Computed values

Pd2ScY(110) slab (Fm-3m, No. 225), t_film = 4.8 Å by GGA-PBEsol -> work function 3.1 eV
enargite-type copper selenophosphate, Co_{Cu} defect (site 2 of 2), substitution level 1/12 by SOGGA11 (remark: doubtful: it includes the strain energy of another functional's geometry) -> substitution energy 0.4 eV
U2PN2 (P-3m1, No. 164) by LDA -> magnetic moment 0.2 μB/atom
Zn5La4Ca (P4/mmm, No. 123) by PET-MAD-S 1.6 (machine-learned potential) -> volume 26 Å³/atom
La2MgCa(110) slab (P4/mmm, No. 123), t_film = 8.5 Å by r²SCAN -> calculated band gap 0.0 eV
BiSnCu2Au2 (I4mm, No. 107), Zn_{Au} defect (next to 1 Au, 4 Bi, 4 Cu and 1 Sn), substitution level 1/10 by r²SCAN -> lattice constant a 4.238 Å, lattice constant c 12.76 Å, mean distance from the doped site to its 10 nearest neighbours 2.830 Å, change in volume per atom -0.387 %
Mn2YB2 (I4/mmm, No. 139) by GGA-PBEsol -> density of states within about 0.4 eV of the Fermi level 0.739 states/eV per atom, spin polarisation near the Fermi level 27.91 %, largest spin moment on one atom 0.834 μB
Ga6Ta10N (P-31m, No. 162), Ge_{Ga} defect, substitution level 1/12 by HSE -> substitution energy -0.4 eV
Sn2MoHfSe8, Bi_{Sn} defect in a sheet, substitution level 1/6 by GGA-PBEsol (remark: doubtful: a reported test of magnetic order or of stability may not show what is said of it) -> substitution energy 0.3 eV
inverse trirutile V2WO6, P_{O} defect (site 1 of 2), substitution level 1/24 by r2SCAN+rVV10 -> density of states within about 0.4 eV of the Fermi level 0.332 states/eV per atom, spin polarisation near the Fermi level 96.45 %, net spin moment of the cell 15 μB, largest spin moment on one atom 1.600 μB
ordered Hf1.5Zr0.5Rh(110) slab (P4/mmm, No. 123), t_film = 9.2 Å by r²SCAN -> mean distance to the nearest neighbour 2.744 Å, distance between the film's outermost nuclei 7.055 Å, shortest distance between two atoms 2.633 Å
NbHf2C3(001) slab (I4/mmm, No. 139), t_film = 20.4 Å by MVS -> work function 3.5 eV
C15 Co2Ti (Fd-3m, No. 227), Cd_{Ti} defect, substitution level 1/8 by LDA (remark: doubtful: it includes the strain energy of another functional's geometry) -> substitution energy 1.5 eV
zirconium germanate (ZrGeO4) (P4/nbm, No. 125) by SCAN (remark: doubtful: it includes the strain energy of another functional's geometry) -> energy of mixing from GeO2 and ZrO2 in the Pbcn structure -6.135 meV/atom
Bi2O2BrI (P4mm, No. 99), nanosheet, 1-layer by r2SCAN+D3(BJ) -> cleavage energy 0.3 J/m2
wurtz-stannite CdCu2SiS4, Fe_{Si} defect, substitution level 1/4 by HSE -> net spin moment of the cell 4 μB, largest spin moment on one atom 3.764 μB
CuScSe2 (P3m1, No. 156) by MACE-MPA-0 (machine-learned potential) -> volume 21 Å³/atom
Y2MnSe4 (Fd-3m) by GGA-PBEsol -> density 4.891 g/cm³, mean distance to the nearest neighbour 2.605 Å, lattice constant a 11.42 Å, mean distance from Se to its 4 nearest neighbours 2.753 Å
Ti4Ta3NbC8 (P-1), neutral Nb-on-Ta antisite (site 1 of 2), 32-atom cell, from the pure elements by BEEF-vdW (remark: doubtful: it includes the strain energy of another functional's geometry) -> formation energy 0.2 eV
ZrCu4S4(001) slab (I-42m, No. 121), t_film = 21.4 Å by MS0 -> ionization potential 5.9 eV
Ca4LiB3N6 (Im-3m, No. 229), Si_{B} defect, substitution level 1/6 by GW (G₀W₀@r2SCAN) -> calculated widest gap near the Fermi level 1.791 eV, calculated gap between filled and empty levels 1.791 eV
theta-TaN (P-6m2), Ga substituting for Ta, 1 in 18 by GGA-PBEsol -> density of states within about 0.4 eV of the Fermi level 0.252 states/eV per atom
Zn7S2Se5 (Cm, No. 8), neutral V_{Se} defect (site 5 of 5), 42-atom cell, μi = μi(pure element) by r²SCAN -> formation energy 3.9 eV
Al2GaAuLa(100) slab (Imm2, No. 44), t_film = 4.3 Å by r²SCAN -> surface energy 1.2 J/m2
PtNb (P4/mmm, No. 123), neutral H_{i} defect, 32-atom supercell, Nb-rich conditions by MACE-MPA-0 (machine-learned potential) -> formation energy 0.0 eV
MnAgAl2 (P4/mmm), (110) surface, 9.8 Å film by LDA (remark: doubtful: it includes the strain energy of another functional's geometry) -> surface energy 1.9 J/m2
tungsten (W) (Pm-3n, No. 223), Ag_{W} defect (14-fold site), 3.12% Ag-doped by GGA-PBEsol -> density of states within about 0.4 eV of the Fermi level 0.477 states/eV per atom
PdCu5Zn6 (Cmmm), (010) surface, 11.4 Å film by HISS -> density of states within about 0.2 eV of the Fermi level 0.302 states/eV per atom
TaNb2 (Cmmm) by r²SCAN -> density of states within about 0.4 eV of the Fermi level 1.334 states/eV per atom
TiPt2Cu (I4/mmm), (100) surface, 7.8 Å film by TASK -> density of states within about 0.2 eV of the Fermi level 0.940 states/eV per atom
Zr3Ba4O10 (I4/mmm, No. 139), P_{O} defect (site 3 of 4), substitution level 1/20 by DD-RSH-CAM (remark: doubtful) -> net spin moment of the cell 1 μB, largest spin moment on one atom 0.637 μB
cadmium germanium nitride (CdGeN2) (I-42d, No. 122), (110) facet, t_film = 8.6 Å by HSE -> calculated smallest direct gap 2.112 eV